Simulation summary

1. Mn3 Si2 Te6 (P$\bar{3}$1c, no. 163), at 3 GPa: PBEsol+DMFT (remark: not the ground state) largest lasting moment of a d shell in the paramagnet 3.628 μB, largest instantaneous moment of a d shell 3.757 μB
2. H2 I4 K1 Rb1 (I422, no. 97), +3% uniaxial strain along [100], other dimensions held: SevenNet-l3i5+D3(BJ) (machine-learned potential) energy relative to the unstrained cell 2.076 meV/atom, uniaxial stress, positive in tension 0.609 GPa
3. Cl2 Hg1 O2 Pb2 (C2/m, no. 12): TASK onset of strong absorption (10 per μm) 4.362 eV, reflectance at 589 nm 12.68 %, refractive index at 589 nm 2.106, extinction coefficient at 589 nm 0.000, refractive index at 193 nm 2.338, extinction coefficient at 193 nm 1.060
4. Al6Se5S (P3m1), +3% biaxial strain in the (0001) plane, other dimensions held: GLLB-SC mean electron mass 0.54 electron masses
5. Mn2IrRh2PtAl2 (P-4m2): HSEsol volume 13.6 Å³ per atom
6. Al1 Pt4 Zn3 (I4/mmm, no. 139): SevenNet-0 (machine-learned potential) bulk modulus 171 GPa
7. Ge1 Mo1 O2 (P3m1, no. 156): HSE06 computed band gap 0.00 eV
8. α-TiCl3 (R-3), on the lattice of VCl3: LDA density of states within about 0.2 eV of the Fermi level 0.615 states/eV per atom, spin polarisation near the Fermi level 91.99 %, largest spin moment on one atom 0.871 μB